polar orthorhombic (Pca21) HfO2 with Te on 12.5% of the cation sites, stress-free, one quasi-random Hf28Te4O64 cell | r2SCAN+rVV10 | orientationally averaged static dielectric constant, clamped cell 25.5 | static dielectric constant for E ∥ a (long axis), clamped cell 27.1 | ε_22^S (static) 26.1 | ε_c at fixed strain (static, polar axis) 23.3
tetragonal P42/nmc ZrO2 co-doped with Nb on 12.5% of cation sites and N on 6.25% of anion sites, fully relaxed Zr28Nb4O60N4 supercell, one special quasi-random structure | LDA (remark: the same calculation in r2SCAN+rVV10 missed its lab check) | orientationally averaged static dielectric constant, clamped cell 45.8 | minimum principal static dielectric constant (clamped, constant strain) 21.3 | ε_2^S (static, ε_1^S ≤ ε_2^S ≤ ε_3^S, principal values) 54.4 | highest principal static relative permittivity at constant strain 61.7
polar orthorhombic (Pca21) Hf0.5Zr0.5O2 with Sm on 18.8% of the cation sites and compensating vacancies on 4.69% of the O sites, stress-free, one quasi-random Hf13Zr13Sm6O61 cell | r2SCAN (remark: the polar phase is strongly distorted; a more distorted form of the stress-free polar phase is lower) | orientationally averaged static dielectric constant, clamped cell 26.2 | static dielectric constant for E ∥ a (long axis), clamped cell 21.9 | ε_22^S (static) 25.6 | ε_c at fixed strain (static, polar axis) 31.2
Y-doped polar orthorhombic HfO2 (Pca2₁) with Y on 12.5% of cation sites and charge-compensating vacancies on 3.12% of O sites, (111) layer biaxially strained by 0%, one Hf28Y4O62 quasirandom cell, no configurational averaging | r2SCAN+rVV10 (remark: not checked against measurements) | orientationally averaged static dielectric constant, clamped cell 22.1 | ε_⊥ (static, normal to the film plane, fixed strain) 21.5 | direction-averaged optical permittivity 4.58 | static dielectric constant for E ∥ a (long axis), clamped cell 19.1 | ε_22^S (static) 22.3 | ε_c at fixed strain (static, polar axis) 24.9
HfO2:Al,Ta (6.25 and 6.25 cat%, respectively) in the monoclinic P21/c phase, ε_xx = ε_yy = -2% referred to the polar phase's (001) plane, this phase's own lowest-energy orientation, one SQS realization, Hf28Al2Ta2O64 | LDA (remark: not checked against measurements) | orientationally averaged static dielectric constant, clamped cell 17.4 | clamped out-of-plane static dielectric constant with the long axis normal to the film and the 2-fold axis in-plane 14.8 | direction-averaged optical permittivity 5.03 | minimum principal static dielectric constant (clamped, constant strain) 14.5 | ε_2^S (static, ε_1^S ≤ ε_2^S ≤ ε_3^S, principal values) 18.5 | highest principal static relative permittivity at constant strain 19.1
tetragonal (P42/nmc) HfO2 doped with Ta on 12.5% of the cation sites and charge-compensating vacancies on 3.12% of the cation sites, fully relaxed Hf27Ta4O64 supercell, one special quasi-random structure | LDA (remark: the same calculation in r2SCAN+rVV10 missed its lab check; the tetragonal cell is distorted, and is tetragonal only on average; linear only in small fields) | orientationally averaged static dielectric constant, clamped cell 34.7 | minimum principal static dielectric constant (clamped, constant strain) 22.1 | ε_2^S (static, ε_1^S ≤ ε_2^S ≤ ε_3^S, principal values) 37.3 | highest principal static relative permittivity at constant strain 44.8
monoclinic (P21/c) Hf0.5Zr0.5O2 with Be on 3.12% of the cation sites and compensating vacancies on 1.56% of the O sites, clamped to the polar phase's (001) plane at +2% biaxial strain, in its own lowest orientation, one quasi-random Zr16Hf15BeO63 cell | r2SCAN+rVV10 (remark: not checked against measurements) | orientationally averaged static dielectric constant, clamped cell 18.1 | ε_zz(0) at fixed strain, z along the film normal, long and twofold axes perpendicular to z 20.2 | direction-averaged optical permittivity 4.64 | minimum principal static dielectric constant (clamped, constant strain) 15.2 | ε_2^S (static, ε_1^S ≤ ε_2^S ≤ ε_3^S, principal values) 18.7 | highest principal static relative permittivity at constant strain 20.3
ZrO2:Sb (18.8 cat%) in the monoclinic P21/c phase with compensating V_O on 4.69% of sites, fully relaxed Zr26Sb6O61 supercell, one special quasi-random structure | LDA | orientationally averaged static dielectric constant, clamped cell 22.3 | minimum principal static dielectric constant (clamped, constant strain) 19.1 | ε_2^S (static, ε_1^S ≤ ε_2^S ≤ ε_3^S, principal values) 22.6 | highest principal static relative permittivity at constant strain 25.1
polar orthorhombic (Pca21) ZrO2 with La on 12.5% of the cation sites, Si on 6.25% of the cation sites and compensating vacancies on 3.12% of the O sites, stress-free, one quasi-random Zr26La4Si2O62 cell | PBEsol (remark: the polar phase is strongly distorted; linear only in small fields) | orientationally averaged static dielectric constant, clamped cell 34.8 | static dielectric constant for E ∥ a (long axis), clamped cell 24.1 | ε_22^S (static) 34.7 | ε_c at fixed strain (static, polar axis) 45.7
8-formula-unit BaTiO3 perovskite supercell with 7 Hf substituted for Ti, single stress-free SQS, space group P4/m, pseudocubic axes a ≤ b ≤ c, single-domain response at 0 K and constant strain | PBEsol (remark: the same calculation in r2SCAN+rVV10 missed its lab check; a very soft mode makes the permittivity uncertain along one axis; its symmetry isn't settled) | average static permittivity ⟨ε_s⟩ 218 | static dielectric constant along a 217 | static relative permittivity along the b axis 217 | static dielectric tensor component ε_cc 219
Pca2_1 HfO2:(Y,Si) with 6.25% Y and 3.12% Si on the cation sublattice and 1.56% charge-compensating V_O on the O sublattice, fully relaxed Hf29Y2SiO63 supercell, one special quasi-random structure | r2SCAN+rVV10 | orientationally averaged static dielectric constant, clamped cell 21.5 | static dielectric constant for E ∥ a (long axis), clamped cell 18.7 | ε_22^S (static) 22.8 | ε_c at fixed strain (static, polar axis) 23.1
ZrO2:La,W (6.25 and 3.12 cat%, respectively) in the monoclinic P21/c phase, fully relaxed Zr29La2WO64 supercell, one special quasi-random structure | r2SCAN+rVV10 | orientationally averaged static dielectric constant, clamped cell 21.3 | minimum principal static dielectric constant (clamped, constant strain) 17.0 | ε_2^S (static, ε_1^S ≤ ε_2^S ≤ ε_3^S, principal values) 22.5 | highest principal static relative permittivity at constant strain 24.3
monoclinic (P21/c) HfO2 with Zr on 50% of the cation sites, with the dopants filling adjacent cation planes in turn, normal to the polar phase's a axis, stress-free, Hf16Zr16O64 cell | r2SCAN | orientationally averaged static dielectric constant, clamped cell 18.8 | minimum principal static dielectric constant (clamped, constant strain) 15.5 | ε_2^S (static, ε_1^S ≤ ε_2^S ≤ ε_3^S, principal values) 19.6 | highest principal static relative permittivity at constant strain 21.4
Hf0.5Zr0.5O2:Al (6.25 cat%) in the monoclinic P21/c phase with compensating V_O on 1.56% of sites, ε_xx = ε_yy = 0% referred to the polar phase's (001) plane, this phase's own lowest-energy orientation, one SQS realization, Hf15Zr15Al2O63 | r2SCAN+rVV10 (remark: not checked against measurements) | orientationally averaged static dielectric constant, clamped cell 18.2 | clamped out-of-plane static dielectric constant with the long axis normal to the film and the 2-fold axis in-plane 15.5 | direction-averaged optical permittivity 4.65 | minimum principal static dielectric constant (clamped, constant strain) 15.1 | ε_2^S (static, ε_1^S ≤ ε_2^S ≤ ε_3^S, principal values) 19.2 | highest principal static relative permittivity at constant strain 20.1
manganese-doped tetragonal HfO2 (space group P42/nmc) with Mn on 6.25% of its cation sites and compensating vacancies on 3.12% of its O sites, fully relaxed Hf30Mn2O62 supercell, one special quasi-random structure | r2SCAN+rVV10 (remark: this method missed its lab check; the tetragonal cell is distorted, and is tetragonal only on average) | orientationally averaged static dielectric constant, clamped cell 27.5 | minimum principal static dielectric constant (clamped, constant strain) 22.7 | ε_2^S (static, ε_1^S ≤ ε_2^S ≤ ε_3^S, principal values) 26.7 | highest principal static relative permittivity at constant strain 33.1
Sr-doped polar orthorhombic Hf0.5Zr0.5O2 (Pca2₁) with Sr on 6.25% of cation sites and charge-compensating vacancies on 3.12% of O sites, fully relaxed Hf15Zr15Sr2O62 supercell, one special quasi-random structure | r2SCAN+rVV10 | orientationally averaged static dielectric constant, clamped cell 23.2 | static dielectric constant for E ∥ a (long axis), clamped cell 20.8 | ε_22^S (static) 23.4 | ε_c at fixed strain (static, polar axis) 25.5
Sn-doped, O-deficient polar orthorhombic Pca2_1 HfO2 with Sn on 6.25% of cation sites and uncompensated vacancies on 3.12% of O sites, fully relaxed Hf30Sn2O62 supercell, one special quasi-random structure | r2SCAN (remark: not checked against measurements) | orientationally averaged static dielectric constant, clamped cell 22.7 | direction-averaged optical permittivity 4.88 | static dielectric constant for E ∥ a (long axis), clamped cell 20.4 | ε_22^S (static) 24.1 | ε_c at fixed strain (static, polar axis) 23.5
ZrO2:Be (3.12 cat%) in the monoclinic P21/c phase with compensating V_O on 1.56% of sites, ε_xx = ε_yy = -2% referred to the polar phase's (001) plane, this phase's own lowest-energy orientation, one SQS realization, Zr31BeO63 | r2SCAN+rVV10 (remark: not checked against measurements) | orientationally averaged static dielectric constant, clamped cell 18.8 | clamped out-of-plane static dielectric constant with the long axis normal to the film and the 2-fold axis in-plane 16.2 | direction-averaged optical permittivity 4.84 | minimum principal static dielectric constant (clamped, constant strain) 16.1 | ε_2^S (static, ε_1^S ≤ ε_2^S ≤ ε_3^S, principal values) 19.9 | highest principal static relative permittivity at constant strain 20.3
polar orthorhombic (Pca21) ZrO2 with In on 12.5% of the cation sites and Ta on 12.5% of the cation sites, stress-free, one quasi-random Zr24In4Ta4O64 cell | HSE06 | orientationally averaged static dielectric constant, clamped cell 25.6 | static dielectric constant for E ∥ a (long axis), clamped cell 21.0 | ε_22^S (static) 28.1 | ε_c at fixed strain (static, polar axis) 27.6
Gd-doped polar orthorhombic ZrO2 (Pca2₁) with Gd on 6.25% of cation sites and charge-compensating vacancies on 1.56% of O sites, (111) layer biaxially strained by +1%, one Zr30Gd2O63 quasirandom cell, no configurational averaging | r2SCAN (remark: not checked against measurements) | orientationally averaged static dielectric constant, clamped cell 28.9 | ε_⊥ (static, normal to the film plane, fixed strain) 27.8 | direction-averaged optical permittivity 4.95 | static dielectric constant for E ∥ a (long axis), clamped cell 22.4 | ε_22^S (static) 29.7 | ε_c at fixed strain (static, polar axis) 34.7
P21/c ZrO2 co-doped with 3.12% Al and 3.12% Ga on the cation sublattice, charge-compensated by vacancies on 1.56% of O sites, fully relaxed Zr30AlGaO63 supercell, one special quasi-random structure | r2SCAN+rVV10 | orientationally averaged static dielectric constant, clamped cell 19.3 | minimum principal static dielectric constant (clamped, constant strain) 16.2 | ε_2^S (static, ε_1^S ≤ ε_2^S ≤ ε_3^S, principal values) 20.0 | highest principal static relative permittivity at constant strain 21.7
HfO2:Al (12.5 cat%) in the monoclinic P21/c phase with compensating V_O on 3.12% of sites, ε_xx = ε_yy = 0% referred to the polar phase's (001) plane, this phase's own lowest-energy orientation, one SQS realization, Hf28Al4O62 | r2SCAN+rVV10 (remark: not checked against measurements) | orientationally averaged static dielectric constant, clamped cell 17.5 | clamped out-of-plane static dielectric constant with the long axis normal to the film and the 2-fold axis in-plane 14.5 | direction-averaged optical permittivity 4.44 | minimum principal static dielectric constant (clamped, constant strain) 14.3 | ε_2^S (static, ε_1^S ≤ ε_2^S ≤ ε_3^S, principal values) 18.1 | highest principal static relative permittivity at constant strain 20.0
Ba-doped polar orthorhombic Hf0.5Zr0.5O2 (Pca2₁) with Ba on 3.12% of cation sites and charge-compensating vacancies on 1.56% of O sites, (111) layer biaxially strained by +3%, one Zr16Hf15BaO63 quasirandom cell, no configurational averaging | PBEsol (remark: not checked against measurements) | orientationally averaged static dielectric constant, clamped cell 29.8 | ε_⊥ (static, normal to the film plane, fixed strain) 27.1 | direction-averaged optical permittivity 5.27 | static dielectric constant for E ∥ a (long axis), clamped cell 23.9 | ε_22^S (static) 31.8 | ε_c at fixed strain (static, polar axis) 33.6
P21/c ZrO2 co-doped with 3.12% Al and 3.12% Y on the cation sublattice, charge-compensated by vacancies on 1.56% of O sites, fully relaxed Zr30AlYO63 supercell, one special quasi-random structure | PBEsol | orientationally averaged static dielectric constant, clamped cell 20.7 | minimum principal static dielectric constant (clamped, constant strain) 17.5 | ε_2^S (static, ε_1^S ≤ ε_2^S ≤ ε_3^S, principal values) 21.7 | highest principal static relative permittivity at constant strain 22.9
polar orthorhombic (Pca21) HfO2 with Gd on 3.12% of the cation sites, Sc on 3.12% of the cation sites and compensating vacancies on 1.56% of the O sites, stress-free, one quasi-random Hf30GdScO63 cell | r2SCAN | orientationally averaged static dielectric constant, clamped cell 21.5 | static dielectric constant for E ∥ a (long axis), clamped cell 19.1 | ε_22^S (static) 23.1 | ε_c at fixed strain (static, polar axis) 22.4
Ca-doped polar orthorhombic Hf0.5Zr0.5O2 (Pca2₁) with Ca on 3.12% of cation sites and charge-compensating vacancies on 1.56% of O sites, (001) layer biaxially strained by +1%, one Zr16Hf15CaO63 quasirandom cell, no configurational averaging | r2SCAN+rVV10 (remark: not checked against measurements) | orientationally averaged static dielectric constant, clamped cell 24.0 | ε_⊥ (static, normal to the film plane, fixed strain) 25.5 | direction-averaged optical permittivity 4.83 | static dielectric constant for E ∥ a (long axis), clamped cell 20.7 | ε_22^S (static) 25.9 | ε_c at fixed strain (static, polar axis) 25.5
polar orthorhombic (Pca21) HfO2 with Ce on 9.38% of the cation sites, stress-free, one quasi-random Hf29Ce3O64 cell | r2SCAN | orientationally averaged static dielectric constant, clamped cell 23.6 | static dielectric constant for E ∥ a (long axis), clamped cell 20.7 | ε_22^S (static) 25.4 | ε_c at fixed strain (static, polar axis) 24.8
rutile TiO2 with 1 Zr for Ti in 8 formula units, (001) film at +2% biaxial strain, space group C2, the ideal rutile cell's axes a ≤ b, single domain at 0 K and fixed strain | LDA (remark: the same calculation in r2SCAN+rVV10 missed its lab check; a very soft mode makes the permittivity uncertain normal to the film; functionals disagree on how polar it is; the cell is polar, so this may be a frozen ferroelectric's response; undoped rutile TiO2 comes out much too soft) | average static permittivity ⟨ε_s⟩ 308 | out-of-plane static κ 205 | static dielectric constant along a 360 | static relative permittivity along the b axis 360 | static dielectric tensor component ε_cc 205
tetragonal Hf0.5Zr0.5O2:Sc,Ta (P42/nmc, 3.12% Sc and 3.12% Ta relative to all cations), fully relaxed Hf15Zr15ScTaO64 supercell, one special quasi-random structure | PBEsol (remark: the same calculation in r2SCAN+rVV10 missed its lab check; functionals disagree widely) | orientationally averaged static dielectric constant, clamped cell 92.1 | minimum principal static dielectric constant (clamped, constant strain) 19.1 | ε_2^S (static, ε_1^S ≤ ε_2^S ≤ ε_3^S, principal values) 114.4 | highest principal static relative permittivity at constant strain 142.8
TiO2 (rutile), (101) film at -2% biaxial strain, space group P21/c, the ideal rutile cell's axes, single domain at 0 K and fixed strain | r2SCAN+rVV10 with PBEsol's Born charges and ε∞ (remark: this method missed its lab check; functionals disagree over twofold along one direction; undoped rutile TiO2 comes out much too soft) | average static permittivity ⟨ε_s⟩ 202 | out-of-plane static κ 296 | static dielectric constant along a 191 | static relative permittivity along the b axis 161 | static dielectric tensor component ε_cc 252
tetragonal polymorph of ZrO2 (P42/nmc) with titanium replacing 12.5% of the host cations, ε_xx = ε_yy = +2% referred to the polar phase's (111) plane, this phase's own lowest-energy orientation, one SQS realization, Zr28Ti4O64 | PBEsol (remark: the same calculation in r2SCAN+rVV10 missed its lab check; the tetragonal cell is distorted, and is tetragonal only on average; functionals disagree widely) | orientationally averaged static dielectric constant, clamped cell 50.3 | static ε^S_33 in the film frame, fourfold axis at ~55° to the film normal 35.6 | minimum principal static dielectric constant (clamped, constant strain) 20.2 | ε_2^S (static, ε_1^S ≤ ε_2^S ≤ ε_3^S, principal values) 45.0 | highest principal static relative permittivity at constant strain 85.7
(111)-stacked superlattice of perovskite-structured SrTiO3 and BaTiO3, 3 and 1 cation planes in turn, stress-free, space group Cm, pseudocubic axes a ≤ b ≤ c, single domain at 0 K and fixed strain | PBEsol (remark: the same calculation in r2SCAN+rVV10 missed its lab check; functionals disagree over twofold along one direction; the cell is polar, so this may be a frozen ferroelectric's response; its symmetry isn't settled; omits the quantum motion that keeps real SrTiO3 non-polar) | average static permittivity ⟨ε_s⟩ 188 | static dielectric constant perpendicular to the layers 196 | static dielectric constant along a 232 | static relative permittivity along the b axis 184 | static dielectric tensor component ε_cc 147